According to an optimally tuned hybrid (PBE-based), triclinic Cu3In6SiTe13Tl [P1] has a tuned short-range Fock exchange fraction α of 30.0 % and a position variance ⟨r²⟩ − ⟨r⟩² of the tuning Wannier function of 5.38 Å².
According to r2SCAN, tetragonal BMnSi [I4mm] has a K_0 of 272 GPa.
According to phonons alone in r²SCAN, at 300 K, hexagonal B10S2Sc7 [P-6m2] (spin-orbit: if heavy) has an intrinsic (phonon-limited) resistivity ρ at 300 K of 17.03 μΩ cm and a r2SCAN electron mean free path at 300 K, including any spin-orbit correction of 9.7 nm.
At the Boltzmann transport at a constant relaxation time (r²SCAN's bands fitted to HSE06's, with spin-orbit coupling) level, cubic Bi12Cs4Ga4SnZn6 [I-43m] (temperature: 600, bands: hse06) shows an undoped Seebeck coefficient at 600 K of 22 uV/K.
According to r²SCAN+U, triclinic Mo7O30Sm7 [P-1] has a volumetric mass density of 6.71 g/cm3 and an E_compound − E_competing phases of 33 meV per atom.
According to a model fitted to full electron-phonon transport (PBEsol, on bands fitted to HSE06's), rhombohedral N2SnSr [R-3m] (carriers: electrons) has a highest direction-averaged electron power factor (PF), modelled by a fit to full matrix elements of 7.4 μW/(cm K²).
According to AMSET without the carriers' screening of phonons (r²SCAN's bands fitted to HSE06's, with spin-orbit coupling), tetragonal ordered AuIn0.5Ga0.5Te2 [I-4] has a Seebeck coefficient calculated with AMSET at 600 K and a hole concentration of 10¹⁹ cm⁻³ of 467 uV/K and a hole POP scattering rate at 600 K (undoped crystal) of 118.4 per ps.
At the HSE06+D3 level, orthorhombic Cl3I [Pnma] shows a total magnetic moment per atom of 0.00 μ_B/atom.
At the Boltzmann equation in PET-MAD, on a structure that the potential relaxed and DFT didn't level, monoclinic AgBi2Cd2Mg2Na5O12 [P2] (temperature: 300) shows a Tr(κ_L)/3 at 300 K (BTE, ML interatomic potential) of 2.44 W/m-K, a lattice thermal conductivity (LTC) along the highest-LTC direction, MLFF-based BTE, 300 K of 2.99 W/m-K, a κ_L along the lowest-κ direction at 300 K (MLIP, BTE) of 2.14 W/m-K, a ratio of κ_L along the most conductive direction to that along the least conductive at 300 K (Boltzmann transport, ML interatomic potential) of 1.40, an average isotopically pure lattice thermal conductivity at 300 K (BTE, machine-learning potential) of 2.45 W/m-K and an average fractional linewidth Γ/ω at T = 300 K from the phonon BTE with an ML potential of 3.19 %.
At the HSE06+D3 level, rhombohedral AsInSeSn [R3m] shows a computed E_g of 0.55 eV.
At the r2SCAN level, tetragonal GaN [P42/mnm] shows a maximum directional lattice thermal conductivity at 300 K from the Boltzmann transport equation with r2SCAN of 183.10 W/m-K.
At the r2SCAN level, cubic Fe4MnSb4Ta3 [P-43m] shows a formation enthalpy of -0.10 eV atom⁻¹.
At the HSE06+D3 level, As2S3 [P21/c] shows a computed E_g of 2.51 eV. As measured, As2S3 (P21/c) has a band gap of 2.5 eV (monoclinic).
At the the Bethe-Salpeter equation for an X-ray absorption spectrum (on r²SCAN's bands) level, trigonal BF7S [P3] shows a S K-edge XANES first-peak cross section (BSE) of 1.47 Mb.
According to r2SCAN, the (0001) surface of PdSi12As6 [R-3] has an ionization potential (IP) of 4.93 eV.
At the HSE06 level, LiAlSiS4 [I-4] shows a computed E_g of 4.30 eV.